compound, space group, system, method, average volume per atom [Å³/atom]
tetragonal Bi2HgZnSr2Na2, "P-4m2, #115", "m/n superlattice, m = 1, n = 1", WC, 29.1